According to GGA-PBEsol, Sn substituting for Ga in CdGaSbTe (R3m) (1 in 7) (remark: doubtful) has a substitution energy of 0.7 eV. According to HSE06 hybrid DFT, Sb substituting for Ta in ZrTi2TaN4 (P2/m) (1 in 4) has a substitution energy of 6.2 eV. According to r2SCAN+rVV10, Br substituting for S (site 1 of 2) in SnHgS2 (P3m1) (1 in 18) has a substitution energy of 0.2 eV. At the MACE-MPA-0 (machine-learned potential) level, S-site I in niobium(II) sulfide (NbS) (#164) (substituted fraction x = 1/18) shows a substitution energy of 2.9 eV. According to r2SCAN+D3(BJ)+SOC, Ti-site Zr in Cu3Au-type TiIr3 (substituted fraction x = 1/8) has a substitution energy of 0.1 eV. According to vdW-DF3-opt2, C-site Se in Ti2GaC MAX phase (#194) (substituted fraction x = 1/8) (remark: doubtful: it includes the strain energy of another functional's geometry) has a substitution energy of 2.0 eV. According to r2SCAN meta-GGA, Ni-site Pt in HfNi2Si2 (#139) (substituted fraction x = 1/10) has a substitution energy of 0.0 eV. According to r2SCAN meta-GGA, Si substituting for Nb in rock-salt NbC (Fm-3m) (1 in 16) has a substitution energy of 3.9 eV. At the optB88-vdW level, Mo-site vanadium in TiMoAlN (#186) (substituted fraction x = 1/8) (remark: doubtful: it includes the strain energy of another functional's geometry) shows a substitution energy of -1.1 eV. At the SevenNet-l3i5+D3(BJ) (machine-learned potential) level, Li-site Na (3-fold site) in Li2TiTeO6 (#146) (substituted fraction x = 1/8) shows a substitution energy of 0.8 eV. According to N12, B substituting for N (next to 4 Al) in WMoAl2N4 (P3m1) (1 in 16) (remark: doubtful: it includes the strain energy of another functional's geometry) has a substitution energy of 6.9 eV. At the DFT-LDA level, Ge-site Fe in α-quartz germanium(IV) oxide (substituted fraction x = 1/9) (remark: doubtful: it includes the strain energy of another functional's geometry) shows a substitution energy of 2.8 eV.